Computed values

Within DFT-r2SCAN, a Ti₂Sr₂O₅(001) slab [#123] is found to have a work function Φ of 2.79 eV.
a TcNb₂Zr(105) slab [#71] was studied in DFT-r2SCAN, where its work function Φ equals 3.61 eV.
a Nb₂Ta₃B₆(111) slab [#65] was studied in DFT-r2SCAN, where its work function Φ equals 4.25 eV.
Within r²SCAN+rVV10, a ReUB₄(081) slab [#55] is found to have a work function Φ of 3.93 eV.
a B2 CuSc(221) slab [#221] was studied in r²SCAN+rVV10, where its work function Φ equals 3.35 eV.
Within DFT-r2SCAN, a Nb₆GeSb(201) slab [#200] is found to have a work function Φ of 3.98 eV.
The (001) surface of Hf3CS3 [P21/m] was studied in DFT-r2SCAN, where its work function Φ equals 4.46 eV.
Within DFT-r2SCAN, the (103) surface of MnPd7Ge2 [I4/mmm] is found to have a work function Φ of 4.58 eV.